DFT results

Task: estimate the r²SCAN with independent particles and HSE06's gap, where absorption reaches 1 per μm result for Hf2 N4 Zr1 (Cmcm, orthorhombic) (remark: by direct transitions alone, 0.81 eV above the indirect gap).
Answer: photon energy at which absorption reaches 1 per μm 1.55 eV

Q: What does r²SCAN with independent particles and HSE06's gap, where absorption reaches 1 per μm give for Ba2 La2 Se5 (Cmce, orthorhombic)?
A: The photon energy at which absorption reaches 1 per μm is 2.24 eV.

Task: estimate the an independent-particle absorption spectrum (r²SCAN, shifted to HSE06's gap) result for Nd6 Np1 O12 (R-3, rhombohedral) (remark: 0.38 eV above the gap).
Answer: photon energy at which absorption reaches 1 per μm 4.07 eV

Q: What does r²SCAN with independent particles and HSE06's gap, where absorption reaches 1 per μm give for Hg2 Nb2 O7 (Fd-3m, cubic) (gap: HSE06, wavelength: 589, thickness: 500) (remark: by direct transitions alone, 0.62 eV above the indirect gap)?
A: The photon energy at which absorption reaches 1 per μm is 2.70 eV.

Task: estimate the an independent-particle absorption spectrum (r²SCAN, shifted to HSE06's gap) result for Mn6 O12 Rb1 (P-1, triclinic) (remark: by direct transitions alone, 0.15 eV above the indirect gap).
Answer: photon energy at which absorption reaches 1 per μm 1.63 eV

Task: estimate the r²SCAN with independent particles and HSE06's gap, where absorption reaches 1 per μm result for orthorhombic In2W3O12 (remark: by direct transitions alone, 0.10 eV above the indirect gap).
Answer: photon energy at which absorption reaches 1 per μm 6.25 eV

Q: What does r²SCAN with independent particles and HSE06's gap, where absorption reaches 1 per μm give for Ba1 O3 Zn2 (Immm, orthorhombic) (gap: HSE06, wavelength: 589, thickness: 500) (remark: by direct transitions alone, 0.60 eV above the indirect gap)?
A: The photon energy at which absorption reaches 1 per μm is 3.76 eV.

Q: What does r²SCAN with independent particles and HSE06's gap, where absorption reaches 1 per μm give for CsSbSe2 (P21/c) (remark: by direct transitions alone, 0.28 eV above the indirect gap)?
A: The photon energy at which absorption reaches 1 per μm is 2.20 eV.

Task: estimate the r²SCAN with independent particles and HSE06's gap, where absorption reaches 1 per μm result for Mg2 S3 Zn1 (Cc, monoclinic).
Answer: photon energy at which absorption reaches 1 per μm 4.13 eV

Q: What does r²SCAN+rVV10 with independent particles and HSE06's gap, where absorption reaches 1 per μm give for Ge1 Li1 Sb1 Se3 (P3m1, trigonal) (gap: HSE06, wavelength: 1550, thickness: 500)?
A: The photon energy at which absorption reaches 1 per μm is 1.17 eV.

Q: What does r²SCAN+rVV10 with independent particles and HSE06's gap, where absorption reaches 1 per μm give for MnIn2F6 (P-1) (remark: by direct transitions alone, 0.27 eV above the indirect gap)?
A: The photon energy at which absorption reaches 1 per μm is 3.83 eV.

Task: estimate the r²SCAN with independent particles and HSE06's gap, where absorption reaches 1 per μm result for α-ZnMoO4 (remark: by direct transitions alone, 0.07 eV above the indirect gap).
Answer: photon energy at which absorption reaches 1 per μm 5.38 eV

Q: What does an independent-particle absorption spectrum (r²SCAN, shifted to G0W0's gap) give for Mg3Te2Se (R-3m) (remark: by direct transitions alone, 0.84 eV above the indirect gap)?
A: The photon energy at which absorption reaches 1 per μm is 3.33 eV.

Q: What does r²SCAN+U with independent particles and r²SCAN+U's gap, where absorption reaches 1 per μm give for Mo2 O7 Sr3 (C2/c, monoclinic) (remark: 0.38 eV above the gap)?
A: The photon energy at which absorption reaches 1 per μm is 1.67 eV.

Q: What does r²SCAN+rVV10 with independent particles and HSE06's gap, where absorption reaches 1 per μm give for CsTeSe3 (P21/c) (remark: by direct transitions alone, 0.40 eV above the indirect gap)?
A: The photon energy at which absorption reaches 1 per μm is 1.71 eV.

Q: What does r²SCAN with independent particles and r²SCANh's gap, where absorption reaches 1 per μm give for Al1 B1 Cu2 Se4 (I-4, tetragonal) (gap: own, wavelength: 589, thickness: 500)?
A: The photon energy at which absorption reaches 1 per μm is 2.74 eV.